* rhombohedral CCuPS (R3m, #160), R3m-type order, 40% pairs of dissimilar atoms: sX-LDA computed band gap 1.04 eV
* orthorhombic N₂Ta₂Ti₃Zr₃ (Fmmm, #69): hybrid DFT (HSE06) computed band gap 0.00 eV
* rhombohedral CsSbTe₂ (R3m, #160), +2.4% shear, axes [0001] and [112̄0]: DFT-LDA computed band gap 0.75 eV
* C5H10N2O6 (P21), at 8 GPa: r²SCAN+rVV10 computed band gap 5.13 eV